DFT results

indium(III) nitride (InN), (101̄0) surface plane, 6.1 Å thick film; PBEsol; average nearest-neighbor distance ⟨dNN⟩: 2.068 Å; slab thickness between the outermost nuclei: 4.138 Å; shortest nearest-neighbor distance: 2.045 Å
barium rhodium silver arsenide (BaRhAgAs₂) [I4̄m2], (1 0 0) surface plane, 4.4 Å thick film; PBE; average nearest-neighbor distance ⟨dNN⟩: 2.589 Å; slab thickness between the outermost nuclei: 4.634 Å; shortest nearest-neighbor distance: 2.400 Å
chromium(III) bromide (CrBr₃), 2D sheet; PBEsol; average nearest-neighbor distance ⟨dNN⟩: 2.478 Å; vertical height h between the lowest and highest atoms: 2.839 Å; unit cell dimension a: 6.287 Å; Br–neighbour distance averaged over the 2 closest atoms: 2.478 Å
hafnium niobium carbide (HfNbC₂) [R3̄m], (112̄0) surface plane, 9.7 Å thick film; PBE; average nearest-neighbor distance ⟨dNN⟩: 2.176 Å; slab thickness between the outermost nuclei: 7.975 Å; shortest nearest-neighbor distance: 2.085 Å
InGaAsSb [P3m1], (112̄0) surface plane, 6.6 Å thick film; PBE; average nearest-neighbor distance ⟨dNN⟩: 2.600 Å; slab thickness between the outermost nuclei: 5.187 Å; shortest nearest-neighbor distance: 2.489 Å
2H-WSSe [P63mc], sheet, 4 layers; r2SCAN+D3(BJ); average nearest-neighbor distance ⟨dNN⟩: 2.450 Å; vertical height h between the lowest and highest atoms: 22.39 Å; average interlayer spacing: 6.388 Å
FeCu intermetallic [P4/mmm]; PBEsol (remark: doubtful); average nearest-neighbor distance ⟨dNN⟩: 2.463 Å
Si₂CGe [R3m], (112̄0) surface plane, 5.2 Å thick film; PBE; average nearest-neighbor distance ⟨dNN⟩: 2.007 Å; slab thickness between the outermost nuclei: 4.783 Å; shortest nearest-neighbor distance: 1.811 Å
BiSbS₃ [R3m], 2D sheet, 2 monolayers; PBE+D3(BJ); average nearest-neighbor distance ⟨dNN⟩: 2.735 Å; vertical height h between the lowest and highest atoms: 15.72 Å; average interlayer spacing: 9.157 Å
HfGeN₂O [Cc], (0 1 0) surface plane, 12.5 Å thick film; PBE; average nearest-neighbor distance ⟨dNN⟩: 1.827 Å; slab thickness between the outermost nuclei: 11.93 Å; shortest nearest-neighbor distance: 1.757 Å
TiSnS₂Se₂ [C2/m], 2D sheet, 2 monolayers; PBE+D3(BJ); average nearest-neighbor distance ⟨dNN⟩: 2.514 Å; vertical height h between the lowest and highest atoms: 9.216 Å; average interlayer spacing: 5.910 Å
AuAg₃ intermetallic [R3̄m], (112̄0) surface plane, 5.8 Å thick film; PBEsol; average nearest-neighbor distance ⟨dNN⟩: 2.766 Å; slab thickness between the outermost nuclei: 4.160 Å; shortest nearest-neighbor distance: 2.740 Å
silicon diselenide (SiSe₂), 2D sheet; PBE; average nearest-neighbor distance ⟨dNN⟩: 2.298 Å; vertical height h between the lowest and highest atoms: 3.330 Å; unit cell dimension a: 6.279 Å; b-axis length: 8.519 Å; Se–neighbour distance averaged over the 2 closest atoms: 2.305 Å
InAlBi₂ intermetallic [R3̄m], (112̄0) surface plane, 8.5 Å thick film; PBE; average nearest-neighbor distance ⟨dNN⟩: 2.961 Å; slab thickness between the outermost nuclei: 7.277 Å; shortest nearest-neighbor distance: 2.884 Å
titanium orthosilicate (TiSiO₄) [Cmmm], (0 1 0) surface plane, 9.5 Å thick film; PBE; average nearest-neighbor distance ⟨dNN⟩: 1.833 Å; slab thickness between the outermost nuclei: 8.692 Å; shortest nearest-neighbor distance: 1.718 Å
Ga₃AsSb₂ [I4̄m2], (1 0 0) surface plane, 6.3 Å thick film; PBEsol; average nearest-neighbor distance ⟨dNN⟩: 2.555 Å; slab thickness between the outermost nuclei: 4.858 Å; shortest nearest-neighbor distance: 2.449 Å
Ag₂PdSn intermetallic [Pmmn], (1 0 0) surface plane, 7.0 Å thick film; r²SCAN; average nearest-neighbor distance ⟨dNN⟩: 2.794 Å; slab thickness between the outermost nuclei: 4.891 Å; shortest nearest-neighbor distance: 2.705 Å
BiSb3Se2S2Te2, sheet; PBE; average nearest-neighbor distance ⟨dNN⟩: 2.809 Å; vertical height h between the lowest and highest atoms: 7.279 Å; unit cell dimension a: 4.117 Å; b-axis length: 7.161 Å; Se–neighbour distance averaged over the 3 closest atoms: 2.840 Å; S–neighbour distance averaged over the 3 closest atoms: 2.724 Å
ZrWN2 [P-6m2], (11-20) surface, 3.6 Å film; PBEsol; average nearest-neighbor distance ⟨dNN⟩: 2.038 Å; slab thickness between the outermost nuclei: 2.412 Å; shortest nearest-neighbor distance: 2.032 Å
Pd₂Ga intermetallic [Pnma], (0 0 1) surface plane, 15.6 Å thick film; PBEsol; average nearest-neighbor distance ⟨dNN⟩: 2.527 Å; slab thickness between the outermost nuclei: 14.27 Å; shortest nearest-neighbor distance: 2.437 Å
RhPtPb₄ intermetallic [Cmme], (1 1 0) surface plane, 5.1 Å thick film; PBE; average nearest-neighbor distance ⟨dNN⟩: 2.747 Å; slab thickness between the outermost nuclei: 4.163 Å; shortest nearest-neighbor distance: 2.619 Å
Ag2ClBr [R-3m], (11-20) surface, 6.1 Å film; PBE; average nearest-neighbor distance ⟨dNN⟩: 2.775 Å; slab thickness between the outermost nuclei: 4.174 Å; shortest nearest-neighbor distance: 2.712 Å
indium gallium antimonide (In₄GaSb₅) [Imm2], (1 0 0) surface plane, 6.8 Å thick film; PBEsol; average nearest-neighbor distance ⟨dNN⟩: 2.750 Å; slab thickness between the outermost nuclei: 5.202 Å; shortest nearest-neighbor distance: 2.630 Å
Pb3Cd2Se5 [C2/m], (010) surface, 12.0 Å film; r²SCAN; average nearest-neighbor distance ⟨dNN⟩: 2.806 Å; slab thickness between the outermost nuclei: 9.126 Å; shortest nearest-neighbor distance: 2.723 Å
In₅GaTe₄Se₂, 2D sheet; PBEsol; average nearest-neighbor distance ⟨dNN⟩: 2.676 Å; vertical height h between the lowest and highest atoms: 5.695 Å; unit cell dimension a: 4.142 Å; b-axis length: 21.42 Å; Se–neighbour distance averaged over the 3 closest atoms: 2.627 Å; Te–neighbour distance averaged over the 3 closest atoms: 2.795 Å
Ni₃Sn₄ intermetallic [C2/m], (0 0 1) surface plane, 5.0 Å thick film; PBEsol; average nearest-neighbor distance ⟨dNN⟩: 2.526 Å; slab thickness between the outermost nuclei: 2.975 Å; shortest nearest-neighbor distance: 2.504 Å
Pb₃Sn₂Se₂Te₃ [Imm2], (0 1 0) surface plane, 12.5 Å thick film; PBEsol; average nearest-neighbor distance ⟨dNN⟩: 2.941 Å; slab thickness between the outermost nuclei: 9.855 Å; shortest nearest-neighbor distance: 2.751 Å
AlBN₂ [R3m], (112̄0) surface plane, 4.3 Å thick film; PBE; average nearest-neighbor distance ⟨dNN⟩: 1.610 Å; slab thickness between the outermost nuclei: 3.254 Å; shortest nearest-neighbor distance: 1.437 Å
titanium mononitride (TiN), (0 0 1) surface plane, 12.8 Å thick film; PBE; average nearest-neighbor distance ⟨dNN⟩: 2.076 Å; slab thickness between the outermost nuclei: 10.74 Å; shortest nearest-neighbor distance: 1.986 Å
FeB-type titanium monosilicide, (1 0 0) surface plane, 6.5 Å thick film; PBE; average nearest-neighbor distance ⟨dNN⟩: 2.448 Å; slab thickness between the outermost nuclei: 4.844 Å; shortest nearest-neighbor distance: 2.381 Å
PdTeSe [C2/m], (001) surface, 11.5 Å film; PBE; average nearest-neighbor distance ⟨dNN⟩: 2.580 Å; slab thickness between the outermost nuclei: 8.683 Å; shortest nearest-neighbor distance: 2.514 Å
cobalt nickel silicide (CoNi₂Si₆) [P3̄m1], (112̄0) surface plane, 5.7 Å thick film; PBE; average nearest-neighbor distance ⟨dNN⟩: 2.319 Å; slab thickness between the outermost nuclei: 4.021 Å; shortest nearest-neighbor distance: 2.300 Å